DFT results

formula & case & functional & remark & isotropic ¹²¹Sb hyperfine coupling constant [MHz] & anisotropic HFCC A_dip(¹²¹Sb) (with A∥ = A_iso + 2A_dip) [MHz] \\
\hline
Ge & Va_Ge–Sb_Ge center, at the measured lattice, charge 0, spin 1/2, about Cs symmetry, nucleus: Sb with 3 Ge at 2.64 to 2.66 Å, part of the defect, 3.56 Å from the atom with the most spin & DFT-HSE06 & the isotropic part lacks core polarization & 325 & -12.7 \\